Within r²SCAN+rVV10, the band of the twist of CH2 bonded to C and N (mixed with the twist of CH2 bonded to two C; the lower in wavenumber of 2 such; one mode per cell) at the reacting site after the step O-H* + SiMe3(NC4H8) → O-SiMe2(NC4H8)* + CH4 on α-cristobalite SiO2(101) surface with 4.9 single silanol groups per nm² (in-plane cell area of 1.6 nm²) (remark: such values missed their lab check in r2SCAN+rVV10; the product may have lower forms) is found to have a vibrational frequency in the harmonic approximation of 1229 cm⁻¹. Within HSE06 at r²SCAN's lattice, the Be_Si defect in 4H-silicon carbide (4H polytype, charge -1, Cs symmetry, local vibrational mode: the 3rd highest of 3, mainly a stretch of C-Be, in a phonon gap) (remark: its lab check passed, but had no case like this) is found to have a vibrational frequency in the harmonic approximation of 708 cm⁻¹. Within DFT (PBEsol), the band of the wag of NH2 bonded to Hf and Si (mixed with the skeletal bend at Si bonded to four N; the lower in wavenumber of 2 such; one mode per cell) at the reacting site after the step N-HfCl(NH2)2* + NH3 → N-Hf(NH2)3* + HCl (earlier: HfCl4 binds at N-H and loses Cl as HCl, then NH3 replaces the grafted group's Cl with NH2, releasing HCl (twice)) on β-Si3N4(0001) surface terminated with 6.0 NH2 and 6.0 NH per nm² (in-plane cell area of 1.5 nm²) (remark: such values missed their lab check in r2SCAN+rVV10; the product may have lower forms; less sure, as it couples to atoms that were held) is found to have a vibrational frequency in the harmonic approximation of 757 cm⁻¹. Within rev-vdW-DF2, the band of the bend of OH bonded to two Hf (mixed with the antisymmetric Hf-O stretch of OH bonded to two Hf; the 5th highest in wavenumber of 5 such; one mode per cell) at the reacting site before the step O-H* + HfCl4 → O-HfCl3* + HCl on hydroxylated monoclinic HfO2(001), with 7.6 bridging OH per nm² (1.1 nm² cell) (remark: such values missed their lab check in r2SCAN+rVV10; less sure, as it couples to atoms that were held) is found to have a vibrational frequency in the harmonic approximation of 420 cm⁻¹. The band of the O-H stretch of hydrogen-bonded OH bonded to two Zr (3 modes per cell) at the reacting site before the step O-H* + SiMe3(NMe2) → O-SiMe3* + HNMe2 on hydroxylated m-ZrO2(001) with 7.5 bridging OH/nm² (in-plane cell area of 1.1 nm²) was studied in DFT (PBEsol) (remark: such values missed their lab check in r2SCAN+rVV10), where its intensity-weighted average harmonic wavenumber equals 3313 cm⁻¹. Within DFT (PBEsol), the band of the symmetric C-H stretch of CH3 bonded to O (3 modes per cell) at the reacting site after the step Si-H* + Hf(OMe)4 → Si-Hf(OMe)3* + MeOH on Si(100)-(2×1), with one H on each dimer atom (1.2 nm² cell) (remark: the product may have lower forms) is found to have an intensity-weighted average harmonic wavenumber of 2908 cm⁻¹. Within RPBE at r²SCAN's lattice, the (V_Zn + S_O) complex in wurtzite zinc oxide (#186) (charge -2, Cs symmetry, local vibrational mode: the 2nd highest of 4 found about its light atoms, in a phonon gap) (remark: its lab check passed, but had no case like this) is found to have a vibrational frequency in the harmonic approximation of 353 cm⁻¹. The band of the bend of CH bonded to two C and Ir (the 5th highest in wavenumber of 5 such; 3 modes per cell) at the reacting site before the step C5H5* + H* → CpH (earlier: CpH dissociates at a bond to H) on bare iridium (111) substrate (in-plane cell area of 1.0 nm²) was studied in r²SCAN+rVV10 (remark: such values missed their lab check in r2SCAN+rVV10), where its intensity-weighted average harmonic wavenumber equals 840 cm⁻¹ and its harmonic band position after H → D exchange equals 600 cm⁻¹. The band of the bend of OH bonded to two Zn (mixed with the bend of OH bonded to Ga; bend of OH bonded to Al and Zn; the higher in wavenumber of 2 such; one mode per cell) at the reacting site after the step O-AlCl2* + H2O → O-AlCl(OH)* + HCl (earlier: AlCl3 monomer binds at O-H and loses Cl as HCl) on a-InGaZnO4 with 6.9 surface OH sites per nm² (in-plane cell area of 1.2 nm²) was studied in rev-vdW-DF2 (remark: such values missed their lab check in r2SCAN+rVV10; one small patch, and a learned potential made the glass; the product may have lower forms), where its vibrational frequency in the harmonic approximation equals 853 cm⁻¹. The (V_Mo + O_S) complex in 2H-molybdenum disulfide (2H polytype, at the measured lattice, charge -2, C1 symmetry, local vibrational mode: the only one found about its light atoms) was studied in DFT (PBEsol) (remark: the structure may be metastable in r2SCAN), where its vibrational frequency in the harmonic approximation equals 600 cm⁻¹. The band of the O-H stretch of hydrogen-bonded OH bonded to three Al (one mode per cell) at the reacting site after the step O-SiMe3* + AlMe3 → O-AlMe2* + SiMe4 (earlier: SiMe3(NMe2) binds at O-H and loses NMe2 as HNMe2) on OH-terminated α-Al2O3(0001) with 15.3 bridging OH nm⁻² (in-plane cell area of 1.4 nm²) was studied in DFT (PBEsol) (remark: such values missed their lab check in r2SCAN+rVV10; the product may have lower forms), where its vibrational frequency in the harmonic approximation equals 3026 cm⁻¹. The (Si_Ga + Mn_Ga) complex in wurtzite gallium nitride (charge 0, Cs symmetry, local vibrational mode: the 3rd highest of 8, mainly a stretch of N-Si) was studied in PBEsol at r²SCAN's lattice (remark: may lie within the host's longitudinal optical band), where its vibrational frequency in the harmonic approximation equals 745 cm⁻¹. Within DFT (PBEsol), the band of the C-C stretch of CH bonded to two C (mixed with the bend of CH bonded to two C; the highest in wavenumber of 4 such; one mode per cell) at the reacting site after the step RuCp2 → Ru(C5H5)* + C5H5* on bare Al(111) (1.1 nm² cell) (remark: such values missed their lab check in r2SCAN+rVV10; the product may have lower forms) is found to have a vibrational frequency in the harmonic approximation of 1424 cm⁻¹. Within HSE06 at r²SCAN's lattice, the (H_i + V_Te) complex in zinc telluride (ZnTe) (#216) (charge +1, C2v symmetry, local vibrational mode: the highest of 4 found about its light atoms, an asymmetric Zn-H-Zn stretch) (remark: rough, as the stretch pulls hard on its neighbours) is found to have a harmonic wavenumber for a supercell of 64 lattice sites with single-k-point sampling of 1097 cm⁻¹. The band of the symmetric Ru-C stretch of CH3 bonded to three Ru (one mode per cell) at the reacting site before the step Me* + H* → CH4 (earlier: CH4 dissociates at a bond to H) on bare ruthenium (0001) substrate (in-plane cell area of 1.0 nm²) was studied in DFT (PBEsol) (remark: such values missed their lab check in r2SCAN+rVV10), where its vibrational frequency in the harmonic approximation equals 417 cm⁻¹. P on Ge's site next to a vacancy of Ge in diamond-cubic Ge (Fd-3m) (at the measured lattice, charge -3, C3v symmetry, local vibrational mode: the only one, 2-fold degenerate) was studied in hybrid DFT (HSE06), where its harmonic wavenumber for a supercell of 64 lattice sites with single-k-point sampling equals 348 cm⁻¹. Within HSE06 at r²SCAN's lattice, the (V_In + Si_In) complex in cubic indium oxide (charge -2, C1 symmetry, local vibrational mode: the 2nd highest of 4) (remark: its lab check passed, but had no case like this) is found to have a vibrational frequency in the harmonic approximation of 866 cm⁻¹. Within DFT (PBEsol), the band of the Si-H stretch of SiH bonded to three Ge (one mode per cell) at the reacting site before the step H* + H* → H2(g) (at neighbouring atoms of two dimers in one row (Si-H and Si-H)) on otherwise clean Si0.25Ge0.75(001)-2×1 (in-plane cell area of 2.5 nm²) is found to have a vibrational frequency in the harmonic approximation of 2070 cm⁻¹. The band of the Si-Cl stretch of Cl bonded to Si (mixed with the Mo-Si stretch of Si bonded to three Cl and Mo; one mode per cell) at the reacting site after the step SiCl4 → SiCl3* + Cl* on bare molybdenum (110) substrate (in-plane cell area of 1.1 nm²) was studied in DFT (PBEsol) (remark: such values missed their lab check in r2SCAN+rVV10; the product may have lower forms), where its vibrational frequency in the harmonic approximation equals 540 cm⁻¹. The (H_i + H_i) complex in quartz-type germanium dioxide (charge 0, C2 symmetry, local vibrational mode: the highest of 5, mainly a stretch of H-H) was studied in HSE06 at r²SCAN's lattice, where its vibrational frequency in the harmonic approximation equals 4461 cm⁻¹. The (P_Se + Mo_W) complex in 2H-tungsten diselenide (#194) (2H polytype, at the measured lattice, charge 0, Cs symmetry, local vibrational mode: the 2nd highest of 3, mainly a stretch of W-P) was studied in RPBE, where its vibrational frequency in the harmonic approximation equals 349 cm⁻¹. The (Li_i + Zn_Ga) complex in cubic gallium arsenide (charge 0, C2v symmetry, local vibrational mode: the 2nd highest of 3) was studied in DFT (r2SCAN), where its vibrational frequency in the harmonic approximation equals 378 cm⁻¹, its harmonic wavenumber for a supercell of 64 lattice sites with single-k-point sampling equals 386 cm⁻¹ and its harmonic frequency with ⁶Li replacing ⁷Li at the defect's Li site equals 405 cm⁻¹. The band of the antisymmetric deformation of CH3 bonded to N (mixed with the antisymmetric deformation of CH3 bonded to Si; the lower in wavenumber of 2 such; 2 modes per cell) at the reacting site after the step SiMe3(NMe2) → SiMe3* + NMe2* on bare silver (111) substrate (in-plane cell area of 1.2 nm²) was studied in rev-vdW-DF2 (remark: such values missed their lab check in r2SCAN+rVV10; the product may have lower forms), where its intensity-weighted average harmonic wavenumber equals 1386 cm⁻¹. Within DFT (PBEsol), the band of the bend of CH bonded to two C and two W (mixed with the bend of CH bonded to two C and three W; the 4th highest in wavenumber of 5 such; one mode per cell) at the reacting site after the step RuCp2 → Ru(C5H5)* + C5H5* on bare tungsten (110) substrate (in-plane cell area of 1.1 nm²) (remark: such values missed their lab check in r2SCAN+rVV10; the product may have lower forms) is found to have a vibrational frequency in the harmonic approximation of 788 cm⁻¹.